First-principles data

Calculations on Ba4CdO12Re2 in R3m, #160 with DFT-r2SCAN yield a band gap Eg neglecting spin-orbit coupling (r2SCAN) of 2.36 eV.
With DFT-r2SCAN, we obtain for CuMoO4-III in P-1 an average Bader volume per Cu atom of 9.2 Å³, an average Bader volume per Mo atom of 8.9 Å³ and an average Bader volume per O atom of 12.2 Å³.
With DFT-r2SCAN, we obtain for AlLa5Ni2 in I4/mcm, #140 a magnetic moment on the nickel atom of 0.04 μ_B.
With DFT-r2SCAN, we obtain for CScSeY in P-6m2, #187 an ε′(633 nm) of 13 and an imaginary dielectric function ε2(633 nm) of 8.6.
With r2SCAN shifted to the HSE06 gap, we obtain for MoO2-type O2Tc a principal refractive index at 589 nm (axis inclined 23° to c) of 3.76, a refractive index at 589 nm for light polarized along b of 3.92 and a refractive index at 589 nm for light polarized at 51° to a of 4.09.
With DFT-r2SCAN, we obtain for Ba2Au2Sn in Immm a total DOS at the Fermi energy calculated with SOC of 0.28 per eV per atom.
With r2SCAN+SOC, we obtain for MgSe3Zn2 in Cc, #9 a valence-band spin-orbit splitting ΔSO of 0.37 eV, a spin splitting ΔEVB of 0.00 meV and a conduction-band spin splitting of 0.00 meV.
Calculations on L21 AlIr2Mn with DFT-r2SCAN yield an ε′(633 nm) of 8.8 and an imaginary dielectric function ε2(633 nm) of 21.
With DFT-r2SCAN, we obtain for CLa2Mo2Si2 in C2/m, #12 an ε′(633 nm) of 7.0 and an imaginary dielectric function ε2(633 nm) of 20.
With DFT-r2SCAN, we obtain for Co6CuP4 in P-6m2, #187 a bulk resistivity times mean free path along the axis where the product is largest of 44.7 ×10⁻¹⁶ Ω m².
With DFT-r2SCAN, we obtain for CaGa3Y in Cmcm, #63 an ε′(633 nm) of 5.0 and an imaginary dielectric function ε2(633 nm) of 16.
With DFT-r2SCAN, we obtain for ThRhP in P63/mmc a shortest Rh–P bond length of 2.42 Å and a shortest Th–Rh bond length of 3.10 Å.
With DFT-r2SCAN, we obtain for As4Sc5Se in I4/m, #87 an average volume per atom of 20.5 Å³/atom.
With r2SCAN+SOC, we obtain for AlAsSeSi in P3m1, #156 a spin splitting ΔEVB of 0.00 meV, a conduction-band spin splitting of 0.00 meV and a conduction band spin splitting parameter αc of 0.11 eV Å.
Calculations on Cu2O(SeO4) in C2/c with r2SCAN shifted to the HSE06 gap yield a RI (long-wavelength limit) of 2.09, a high-frequency dielectric constant of 4.36, a n(589 nm) of 2.19, a birefringence Δn at long wavelengths of 0.060, a birefringence (λ = 589 nm) of 0.079 and an Abbe value of 12.
With DFT-r2SCAN, we obtain for CaPtAl4Ge2 in R-3m an ε2^inter(3 eV) of 16 and an ε2^inter(5 eV) of 9.4.